Task: estimate the r2SCAN+rVV10 result for an unsupported 8-cation-layer (011) slab cleaved from ferroelectric o-HfO2 (Pca21) (polar c axis, coverage of 1 H2O per 37 Å² on each face) (remark: not checked against measurements).
Answer: average bond distance in metal layer 7 counting from the positively polarised surface 2.122 Å and average bond distance in metal layer 8 counting from the positively polarised surface 2.087 Å

Q: What does r2SCAN+rVV10 give for an unsupported 12-cation-layer (001) slab cleaved from ferroelectric o-Hf0.5Zr0.5O2 (Pca21) (polarization along c, alternating Hf and Zr planes, 1 F⁻ adsorbed on the positive surface and as many O replaced by F on the negative surface per 26 Å² cell) (remark: not checked against measurements)?
A: The average bond distance in metal layer 7 counting from the positively polarised surface is 2.140 Å, the average bond distance in metal layer 8 counting from the positively polarised surface is 2.140 Å, the average bond distance in metal layer 9 counting from the positively polarised surface is 2.140 Å, the average bond distance in metal layer 10 counting from the positively polarised surface is 2.141 Å, the average bond distance in metal layer 11 counting from the positively polarised surface is 2.141 Å and the average bond distance in metal layer 12 counting from the positively polarised surface is 2.095 Å.